DFT results

crystal  system  method  remark  log10 of the binding constant at 25 °C
ligand-exchange equilibrium [Pt(H₂O)₄]²⁺ + C₂H₈N₂ ⇌ [Pt(C₂H₈N₂)(H₂O)₂]²⁺ + 2 H₂O in water  ligand, in any protonation state: ethylenediamine  PBE0-D3(BJ)/SMD//B3LYP-D4 with 12 explicit outer waters  the same calculation in ωB97M-V/SMD missed its lab check; the method's mean absolute error on like measurements is 2.2 log units; a structure keeps a stray imaginary mode  29.9